Calculations on Ni3AlO6 (space group P-3m1) with r2SCAN+U yield a first-neighbor distance r(Al–O) of 1.73 angstrom and a first-neighbor distance r(Ni–O) of 1.85 angstrom.